Computed values

the TaRh3(0001) surface in P63/mmc, hexagonal (film 8.8 angstroms in thickness) was studied in hybrid DFT (HSE06), where its work function φ equals 4.7 eV. the ScAlTa2O8(010) surface in Cmmm, orthorhombic (film 10.1 angstroms in thickness) was studied in DFT (PBEsol), where its CBM depth below vacuum equals 4.9 eV.